moly disilicide [I4/mmm, #139], oxygen trapped by the molybdenum vacancy by DFT-r2SCAN (remark: not checked against measurements) → log10 of the vacancies per host atom needed to trap half of the O (100 °C) -47.3, log10 of the vacancies per host atom needed to trap half of the O (400 °C) -26.7, log10 of the vacancies per host atom needed to trap half of the O (800 °C) -17.1
TiTaN2 [I41/amd], O trapped at a vacancy of N by RPBE on rescaled r2SCAN geometries (remark: not checked against measurements; the real crystal is probably full of vacancies, unlike this ideal one) → log10 of the vacancies per host atom needed to trap half of the O (100 °C) -59.0, log10 of the vacancies per host atom needed to trap half of the O (400 °C) -33.1, log10 of the vacancies per host atom needed to trap half of the O (800 °C) -21.1
zirconium(III) nitride [Fm-3m, #225], oxygen trapped by the zirconium vacancy by PBEsol on rescaled r2SCAN geometries (remark: not checked against measurements; a site further from the vacancy may bind it more) → log10 of the vacancies per host atom needed to trap half of the O (100 °C) -3.3, log10 of the vacancies per host atom needed to trap half of the O (400 °C) -2.3, log10 of the vacancies per host atom needed to trap half of the O (800 °C) -1.9
molybdenum hemicarbide [Pbcn, #60], oxygen trapped by the molybdenum vacancy by RPBE on rescaled r2SCAN geometries (remark: not checked against measurements; the lowest interstitial has a host atom off its site, which may take a high barrier to reach; in the undisturbed crystal it would dissolve less, bind to vacancies more strongly and perhaps move faster; a lower form may have been missed) → log10 of the vacancies per host atom needed to trap half of the O (100 °C) -15.8, log10 of the vacancies per host atom needed to trap half of the O (400 °C) -8.9, log10 of the vacancies per host atom needed to trap half of the O (800 °C) -5.7
molybdenum monophosphide [P-6m2, #187], oxygen trapped by the molybdenum vacancy by r2SCAN+rVV10 on rescaled r2SCAN geometries (remark: not checked against measurements) → log10 of the vacancies per host atom needed to trap half of the O (100 °C) -13.8, log10 of the vacancies per host atom needed to trap half of the O (400 °C) -8.1, log10 of the vacancies per host atom needed to trap half of the O (800 °C) -5.5
Ti2CN [I41/amd], O trapped at a vacancy of C by RPBE on rescaled r2SCAN geometries (remark: not checked against measurements; the lowest interstitial has a host atom off its site, which may take a high barrier to reach; in the undisturbed crystal it would dissolve less, bind to vacancies much more strongly and perhaps move faster; the lone vacancy reconstructs, with one N atom moved from its own site to a site of C) → log10 of the vacancies per host atom needed to trap half of the O (100 °C) -64.8, log10 of the vacancies per host atom needed to trap half of the O (400 °C) -35.8, log10 of the vacancies per host atom needed to trap half of the O (800 °C) -22.4